When Te-site I (I$_{\mathrm{Te}}$) (site 1 of 4) in Hf$_{3}$S$_{2}$Te$_{4}$ [P3m1, No. 156] (substitution level 1/16) is calculated with LDA, the DOS within ~0.4 eV of E$_{F}$ is 0.286 states/eV per atom.
We ran HSE06+D3(BJ) on a neutral Se interstitial (Se$_{\mathrm{i}}$) in Pt$_{3}$Sn$_{2}$S$_{2}$Se$_{8}$ [P3m1, No. 156] (cell size N$_{atoms}$ = 45) (remark: doubtful: the average over energy may be far from the value at the Fermi level itself, and can even change the other way) and found that its DOS within ~0.4 eV of E$_{F}$ is 0.065 states/eV per atom.
When AuV$_{2}$S$_{4}$ [Imm2, No. 44] is calculated with PBEsol (remark: without LO-TO splitting), the highest phonon wavenumber at q = 0 (without LO–TO splitting) is 513 cm^-1.
We ran PBEsol on Mn substituting for Mg in MgRu2Ge2 [I4/mmm] (1 in 5) and found that its DOS within ~0.4 eV of E$_{F}$ is 0.413 states/eV per atom, its degree of spin polarisation around E$_{F}$ is -10.03 %, its net magnetic moment of the simulation cell (spin only) is 4.835 μ_B and its largest single-site spin moment (m$_{max}$) is 4.394 μ_B.
We ran HSE06 on the (10$\bar{1}$0) facet of Mo$_{2}$VCsO$_{8}$ [P$\bar{3}$m1, No. 164] (film 9.8 angstroms in thickness) and found that its E$_{vac}$ − E$_{CBM}$ is 3.5 eV.
We ran HSE06+D3(BJ) on a freestanding sheet of ordered PdTeSe$_{0.5}$S$_{0.5}$ [P3m1, No. 156] (1L) (remark: doubtful: it includes the strain energy of another functional's geometry) and found that its enthalpy of formation is -0.2 eV per atom.
When As substituting for S in W3MoS2Se6 [P-6m2] (1 in 6) is calculated with rVV10 (remark: doubtful), the net magnetic moment of the simulation cell (spin only) is 0.189 μ_B and the largest single-site spin moment (m$_{max}$) is 0.035 μ_B.
When Ag3Cl5F [Imm2] is calculated with rev-vdW-DF2, the DOS within ~0.4 eV of E$_{F}$ is 0.618 states/eV per atom.